Simulation summary

At the r2SCAN level, Cu2MnIn [Fm-3m] shows a 11 component of the elastic stiffness tensor in Voigt notation of 125 GPa, a 12 component of the elastic stiffness tensor in Voigt notation of 105 GPa and a 44 component of the elastic stiffness tensor in Voigt notation of 81.3 GPa.
At the r²SCAN+rVV10 level, FrYZnPo3 [Cmcm, no. 63] shows a nearest-neighbour bond length d(Zn–Po) of 2.73 Å, a nearest-neighbour bond length d(Y–Po) of 3.14 Å and a nearest-neighbour bond length d(Fr–Po) of 3.94 Å.
According to r²SCAN+rVV10, RbScIn2Cl6 [R-3, no. 148] has a nearest-neighbour bond length d(Sc–Cl) of 2.48 Å, a nearest-neighbour bond length d(In–Cl) of 3.01 Å and a nearest-neighbour bond length d(Rb–Cl) of 3.20 Å.
According to r²SCAN+rVV10, C19H18ClNO [P-1, no. 2] has a volume of 9.2 Å^3/atom.
According to r²SCAN+rVV10, C12H16ClN3O2S [P-1, no. 2] has an electron effective mass m* of 3.50 m_0.
At the r2SCAN level, SrRu2GeN [Cmcm] shows a Ru quadrupolar coupling constant CQ (absolute value) of 97.1 MHz, a highest pure quadrupole resonance frequency of ruthenium of 26.2 MHz, an electric field gradient Vzz at Ge of -2.93 ×10²¹ V/m², a Ge-site field-gradient asymmetry parameter of 0.93, a Ge quadrupolar coupling constant CQ (absolute value) of 13.9 MHz and a highest pure quadrupole resonance frequency of germanium of 2.15 MHz.
At the r²SCAN+rVV10 level, Na5I4Br [I4/mmm] shows an average partial charge on sodium by Bader partitioning of 0.87 e, an average partial charge on iodine by Bader partitioning of -0.86 e and an average partial charge on bromine by Bader partitioning of -0.89 e.
At the r2SCAN level, Ag7Zn5Sn [Imm2, no. 44] shows an ε′(633 nm) of -24 and an imaginary permittivity ε″ at 633 nm of 29.
According to r²SCAN+rVV10, PuHBr2 [R3m, no. 160] has a me* (∥ ab) of 27 m_0.
According to r2SCAN, CaBiO3 [R3, no. 146] has a B/G of 2.39, a longitudinal speed of sound of 5.21 km s⁻¹, a vt of 2.70 km s⁻¹, a mean sound speed of 3.02 km s⁻¹, a T_Debye of 365 K and a κph,min of 0.97 W/m·K.
According to r2SCAN, MgZrZn11 [C2/m, no. 12] has a Zr quadrupolar coupling constant CQ (absolute value) of 7.19 MHz and a highest pure quadrupole resonance frequency of zirconium of 1.91 MHz.
At the r2SCAN level, LiY2IrO6 [P21/c, no. 14] shows an E(VB) − E(VB−1) in the spin channel of the valence-band maximum of 0.00 eV.